DFT results

crystal	functional	remark	Eth (thermochemical, 0 K) [eV]
the gas-phase dissociative ionization e⁻ + In(NCO)3 → In(NCO)2 + NCO⁺ + 2 e⁻	PBE0-D3(BJ)//ωB97X-D3(BJ)	not checked against measurements	15.16
the gas-phase ion-pair formation e⁻ + Si(nPr)(OMe)2 → Si(nPr)(OMe)⁺ + OCH3⁻ + e⁻	PBE0-D3(BJ)//ωB97X-D3(BJ)	not checked against measurements	9.39
gas-phase negative ion formation via e⁻ + RuF6 → RuF5 + F⁻	B2GP-PLYP-D3(BJ)//ωB97X-D3(BJ)	not checked against measurements	-1.41
dissociative ionization of gaseous GaCl(AsH3) into Ga(AsH3) + Cl⁺ + 2 e⁻ by electron impact	B2GP-PLYP-D3(BJ)//ωB97X-D3(BJ)	not checked against measurements	17.58
dissociative electron ionisation of isolated Sb(SiH3) (products: Sb⁺, SiH3, 2 e⁻)	ωB97M-V//ωB97X-D3(BJ)	not checked against measurements; an atom's spin-orbit lowering may be too small	10.83
dissociative ionization of gas-phase W(O)H by electron impact to give WH⁺ + O + 2e⁻	B2GP-PLYP-D3(BJ)//ωB97X-D3(BJ)	not checked against measurements	15.27
gas-phase dissociative ionization e⁻ + InCl3(PMe3) → InCl2(PMe3)⁺ + Cl + 2 e⁻	PBE0-D3(BJ)//ωB97X-D3(BJ)	not checked against measurements	10.28
the gas-phase dissociative electron attachment e⁻ + ZnEtI → ZnI⁻ + C2H5	CCSD(T)//ωB97X-D3(BJ)	not checked against measurements	0.63
gas-phase ion-pair formation e⁻ + SnH2Me → SnH2⁺ (as loosely held pieces) + CH3⁻ + e⁻	CCSD(T)//ωB97X-D3(BJ)	not checked against measurements	9.39
formation of the Si(SiH3)Cl⁺/Cl⁻ ion pair in electron collisions with free Si(SiH3)Cl2 molecules	r2SCAN-D4//ωB97X-D3(BJ)	not checked against measurements	8.26
gas-phase dissociative electron attachment e⁻ + MoCpCl2 → MoCl2 + Cp⁻	ωB97M-V//ωB97X-D3(BJ)	not checked against measurements	2.01
gas-phase ion-pair formation e⁻ + Si(NMe2)(OMe)3 → Si(OMe)3⁺ + NMe2⁻ + e⁻	B2GP-PLYP-D3(BJ)//ωB97X-D3(BJ)	not checked against measurements	9.87